{"formula": "Ag4Au7Zn", "sg": "P-1, #2", "xc": "r2SCAN meta-GGA", "average net Bader charge per Ag atom [e]": 0.22, "average net Bader charge per Au atom [e]": -0.22, "average net Bader charge per Zn atom [e]": 0.63}
{"formula": "La2Mg3Ag", "sg": "Pmm2, #25", "xc": "r2SCAN meta-GGA", "average net Bader charge per La atom [e]": 0.73, "average net Bader charge per Ag atom [e]": -1.67}
{"formula": "MgRhAg2", "sg": "P4/mmm, #123", "xc": "r2SCAN meta-GGA", "average net Bader charge per Mg atom [e]": 1.59, "average net Bader charge per Rh atom [e]": -0.88, "average net Bader charge per Ag atom [e]": -0.36}
{"formula": "BaAl2(P2O7)2", "sg": "P-1", "xc": "r2SCAN meta-GGA", "average net Bader charge per Ba atom [e]": 1.71, "average net Bader charge per Al atom [e]": 2.63, "average net Bader charge per P atom [e]": 3.90, "average net Bader charge per O atom [e]": -1.61}